Computed values

[RPBE against the same mixture] monoclinic Ba6Dy3GaO12 (space group P2/c), compare: mixture: RPBE reaction energy for formation from the competing phases = 47 meV/atom
[RPBE against the same mixture] rhombohedral YAc3Te6 (space group R-3c), compare: mixture: RPBE reaction energy for formation from the competing phases = 53 meV/atom
[RPBE against the same mixture] cubic Cu2ZnO4 (space group Fd-3m), compare: mixture: RPBE reaction energy for formation from the competing phases = 97 meV/atom
[RPBE against the same mixture] hexagonal ThRu3Si2 (space group P6/mmm), compare: mixture: RPBE reaction energy for formation from the competing phases = 44 meV/atom
[RPBE against the same mixture] tetragonal SrCd2Si2 (space group I4/mmm), compare: mixture: RPBE reaction energy for formation from the competing phases = 36 meV/atom
[RPBE against the same mixture] Li5Ga2 (space group R-3m), compare: mixture: RPBE reaction energy for formation from the competing phases = -5 meV/atom
[RPBE against the same mixture] scheelite-type sodium metaperiodate, compare: mixture: RPBE reaction energy for formation from the competing phases = 145 meV/atom
[RPBE against the same mixture] Cs3Ag2O4 (space group Cmcm), compare: mixture: RPBE reaction energy for formation from the competing phases = 77 meV/atom
[RPBE against the same mixture] Ni6Be3Si2 (space group R-3m), compare: mixture: RPBE reaction energy for formation from the competing phases = 27 meV/atom
[RPBE against the same mixture] rhombohedral TlLuSe2 (space group R-3m), compare: mixture: RPBE reaction energy for formation from the competing phases = -43 meV/atom
[RPBE against the same mixture] CsBrO4 (space group I41/amd), compare: mixture: RPBE reaction energy for formation from the competing phases = 284 meV/atom
[RPBE against the same mixture] monoclinic V4C2N (space group C2), compare: mixture: RPBE reaction energy for formation from the competing phases = 26 meV/atom
[RPBE against the same mixture] monoclinic LiMgSbO4 (space group C2/m), compare: mixture: RPBE reaction energy for formation from the competing phases = 29 meV/atom
[RPBE against the same mixture] orthorhombic Ba2InO2N (space group Cmc21), compare: mixture: RPBE reaction energy for formation from the competing phases = 105 meV/atom
[RPBE against the same mixture] Gd(OH)3·H2O (space group P21), compare: mixture: RPBE reaction energy for formation from the competing phases = 6 meV/atom
[RPBE against the same mixture] triclinic Y2Th5O13 (space group P1), compare: mixture: RPBE reaction energy for formation from the competing phases = 46 meV/atom
[RPBE against the same mixture] tetragonal Li2BaCl4 (space group I-42m), compare: mixture: RPBE reaction energy for formation from the competing phases = 102 meV/atom
[RPBE against the same mixture] monoclinic Na2ZnCo2O5 (space group C2/m), compare: mixture: RPBE reaction energy for formation from the competing phases = 48 meV/atom
[RPBE against the same mixture] tetragonal KCaO6(O2) (space group I-4c2), compare: mixture: RPBE reaction energy for formation from the competing phases = 84 meV/atom
[RPBE against the same mixture] HgTi4TaF4 (space group R3m), compare: mixture: RPBE reaction energy for formation from the competing phases = 35 meV/atom
[RPBE against the same mixture] monoclinic TiSi2O6 (space group C2), compare: mixture: RPBE reaction energy for formation from the competing phases = -5 meV/atom
[RPBE against the same mixture] rhombohedral Y2BiAs (space group R-3m), compare: mixture: RPBE reaction energy for formation from the competing phases = 26 meV/atom
[RPBE against the same mixture] hexagonal TiMoB4 (space group P6/mmm), compare: mixture: RPBE reaction energy for formation from the competing phases = 64 meV/atom
[RPBE against the same mixture] orthorhombic CaTmNiGe3 (space group Cmmm), compare: mixture: RPBE reaction energy for formation from the competing phases = 41 meV/atom